Hg2GeSe4 in I-42m; HSE; threshold energy for strong absorption (10 per micrometer): 2.610 eV; reflectivity R(λ = 589 nm): 24.89 %; optical constant n at 589 nm: 2.971; k at 589 nm: 0.229; optical constant n at 193 nm: 2.156; k at 193 nm: 1.606
Y4FeRuCo2 in Pm, monoclinic, -0.75% (010) biaxial strain; PBEsol+DMFT; calculated bandgap energy: 0.00 eV
ZrNb2WC4 in C2/m; LDA (remark: doubtful: it includes the strain energy of another functional's geometry); formation energy per atom: -0.54 eV atom⁻¹
C54 TiGe2, uniaxial strain ε = +3% along [100]; r2SCAN-L; electronic density of states near the Fermi level (within about 0.2 eV): 0.358 states/eV per atom
Cs2NaZnF6 in Fm-3m, cubic, +1% (111) biaxial strain; r²SCAN; calculated bandgap energy: 0.00 eV
MgMnCu4Cd2 in P4/mmm, tetragonal; GGA-PBEsol; magnetic moment per atom: 0.00 Bohr magnetons per atom
SrFe2Se4 in I4/m, +2.4% biaxial strain in the (001) plane, other dimensions held; r²SCAN; magnetic moment per atom: 0.86 Bohr magnetons per atom
TaW7 in I4/mmm, tetragonal; PET-MAD-S 1.6 (machine-learned potential); G_VRH: 118.2 GPa; Young's modulus (Voigt–Reuss–Hill average): 301.0 GPa; single-crystal elastic constant C11: 378.3 GPa; single-crystal elastic constant C12: 142.9 GPa; single-crystal elastic constant C13: 142.8 GPa; single-crystal elastic constant C33: 376.0 GPa